First-principles data

r2SCAN+rVV10 predicts that CdBe₄Te₅(100) surface (No. 82) has a surface energy per unit area of 0.7 J/m2.